## CdZn4Te5 (space group P3m1)
hybrid DFT (HSE06) results
theoretical electronic band gap: 1.86 eV

## HfSrSiO5 (space group C2/c)
hybrid DFT (HSE06) results
theoretical electronic band gap: 6.52 eV

## AlIn3O6 (space group R-3)
hybrid DFT (HSE06) results
theoretical electronic band gap: 3.38 eV

## Ca3Zr4O4 (space group P-3m1)
DFT (r2SCAN) results
theoretical electronic band gap: 0.00 eV